Computed values

formula	space group	case	method	d(Ti–P) in the lowest-energy structure found [Å]
ruthenium metal	P6₃/mmc	Ti_Ru–P_Ru defect pair, supercell, N_sites = 96	r²SCAN	2.78